First-principles data

Task: estimate the HSE result for amorphous In-La oxide (In:La = 5:1) (remark: a learned potential made the glass; not checked against measurements; this method's gaps are too narrow, to judge by measurements on In-Ga-Zn oxides; larger cells give narrower gaps).
Answer: calculated band gap including tail states 2.48 eV